SevenNet-0 (machine-learned potential) run on Hf3Pb (space group Cmcm, No. 63) (remark: doubtful) finished: lowest optical phonon at the zone centre (negative if imaginary) = 42.06 cm⁻¹
PET-MAD-S 1.6 (machine-learned potential) run on Cu2HgGeTe2SSe (space group Cm), -2.4% uniaxial strain along [001] finished: lowest optical phonon at the zone centre (negative if imaginary) = 31.47 cm⁻¹